Calculated properties

HfNTi2 (space group Cmmm) by DFT-r2SCAN → theoretical density 8.07 g/cm³, formation energy with respect to competing phases -24 meV/atom, E_coh 6.25 eV atom⁻¹, D(EF) 0.39 per eV per atom
MgGaAlTe4 (space group I-4) by DFT-r2SCAN → calculated electronic band gap 1.8 eV
Co2FeSn3 (space group Pmma) by DFT-r2SCAN → volume 18 Å³ per atom
chalcopyrite copper gallium disulfide (space group I-42d) by DFT-HSE06 → calculated direct gap Eg^dir 2.20 eV [experiment: band gap = 2.5 eV (chalcopyrite, 298 K)]
Cl3KSr(0001) slab (space group R-3) by r2SCAN+rVV10 → E_surf 0.2 J/m^2
cesium hexafluoroscandate (space group P2_1/c), NM calculation by r2SCAN+rVV10 → volume 21 Å³ per atom
O9Sc4V2 (space group P-3c1) by the RPA on the spins' coupling (on r2SCAN+U's orbitals) → E_AFM − EFM (RPA) -6 meV per magnetic atom
ordered In2Se0.5S2.5 (space group Imma) by r2SCANh → magnetization M 0.0 μB per atom
DyNiZn (space group P-62m) by DFT-r2SCAN → volume 17 Å³ per atom
Fe3Ni2 (space group P4/mmm) by the RPA on formation and cohesion (on r2SCAN's orbitals) → cohesive energy E_coh from ACFDT-RPA 4.29 eV atom⁻¹, E_f (RPA) -0.059 eV atom⁻¹
Cd2Si2SbP3 (space group C2), (001) surface by DFT-r2SCAN (remark: may be polar) → E_surf 0.8 J/m^2
Mn3OsTa4 (space group Pmmm) by DFT-r2SCAN → incompressibility 269 GPa